DFT results

monoclinic HfO2 in P21/c, C on O's site next to Mg on Hf's site, charge +1, spin 1/2, on the O site with 3 Hf at a mean 2.08 Å, about C1 symmetry, nucleus: O with 1 C at 1.41 Å, 2 Hf at 2.22 to 2.42 Å and 1 Mg at 2.34 Å, 1.41 Å from the atom with the most spin by DD-PBE0 on HSE06 geometries → isotropic ¹⁷O hyperfine coupling a -20.4 MHz, axial ¹⁷O hyperfine coupling b (A∥ = a + 2b) -21.0 MHz, quadrupole coupling eQVzz/h of ¹⁷O -7.78 MHz, net spin on the atom (in its Voronoi cell) 0.117 electrons